{"formula": "Zn2MgSe3(010)", "sg": "Imm2, no. 44", "case": "thickness t = 6.1 Å", "xc": "DFT-PBE", "remark": "doubtful: it includes the strain energy of another functional's geometry", "surface energy [J/m²]": 0.40}
{"formula": "HfCaO2F2(11-20)", "sg": "R3m, no. 160", "case": "thickness t = 7.4 Å", "xc": "DFT-PBEsol", "ionization energy [eV]": 5.70}
{"formula": "AgBaAs(11-20)", "sg": "P6_3/mmc, no. 194", "case": "thickness t = 9.1 Å", "xc": "PET-OMAD-S (machine-learned potential)", "surface energy [J/m²]": 0.72}
{"formula": "Fe5Co", "sg": "Cmmm", "case": "(010) surface, 4.0 Å film", "xc": "DFT-r2SCAN", "remark": "doubtful: it includes the strain energy of another functional's geometry", "surface energy [J/m²]": 2.55}
{"formula": "TiNb2C3(010)", "sg": "Immm, no. 71", "case": "thickness t = 8.9 Å", "xc": "DFT-PBE", "work function [eV]": 3.71}
{"formula": "Al2CuRh", "sg": "Pmm2, no. 25", "case": "substitutional Zn impurity at the Cu site (Zn_{Cu}) (site 1 of 3), 1/6 substitution", "xc": "DFT-PBEsol", "density of states within about 0.4 eV of the Fermi level [states/eV per atom]": 0.314}
{"formula": "Zn3CdS4", "case": "(11-20)-oriented film, thickness: approx. 8 Å, indexing: ordered cell, substitution: Se for outermost S", "xc": "HSE06@PBE", "calculated band gap [eV]": 3.24}
{"formula": "potassium molybdate", "sg": "P-1, no. 2", "case": "substitutional Ba impurity at the K site (Ba_{K}) (site 2 of 2), 1/8 substitution", "xc": "DFT-r2SCAN", "remark": "doubtful: two programs disagree under PBEsol", "largest spin moment on one atom [μB]": 0.640}
{"formula": "GaGe8Si3", "sg": "P1, no. 1", "case": "dopant pair: middle", "xc": "optB86b-vdW", "remark": "doubtful: it includes the strain energy of another functional's geometry", "interaction energy of the pair (negative for attraction) [eV]": 0.024}
{"formula": "MoAsF", "sg": "R3m, no. 160", "case": "2D slab, thickness of 2 layers", "xc": "DFT-PBE", "remark": "doubtful", "electron affinity [eV]": 4.98}
{"formula": "BiNaSSe(11-20)", "sg": "R3m, no. 160", "case": "thickness t = 8.2 Å", "xc": "HSE06@PBE", "calculated band gap [eV]": 2.30}
{"formula": "hafnium titanate", "sg": "Pc, no. 7", "case": "neutral H interstitial defect (H_{i}), periodic cell with 24 atoms", "xc": "TPSS", "net spin moment of the cell [μB]": 1, "largest spin moment on one atom [μB]": 0.466}
{"formula": "sodium sulfide(001)", "sg": "Pnma, no. 62", "case": "thickness t = 4.2 Å", "xc": "RPBE", "ionization energy [eV]": 2.93}
{"formula": "CuZnO2", "sg": "P3m1", "case": "F substituting for O (site 2 of 6), 1 in 18", "xc": "DFT-r2SCAN", "lattice constant a [Å]": 3.207, "lattice constant c [Å]": 15.76, "mean distance from the doped site to its 4 nearest neighbours [Å]": 2.201, "change in volume per atom [%]": 1.519}
{"formula": "Sr2SnBiP2", "sg": "P4mm", "case": "(110) surface, 6.3 Å film", "xc": "DFT-PBE", "remark": "doubtful", "density of states within about 0.2 eV of the Fermi level [states/eV per atom]": 0.480}
{"formula": "MnNa5O4", "sg": "Pmn2_1, no. 31", "case": "substitutional N impurity at the O site (N_{O}) (site 1 of 3), 12.5% N-doped", "xc": "PW91", "calculated widest gap near the Fermi level [eV]": 0.352, "calculated gap between filled and empty levels [eV]": 0.147}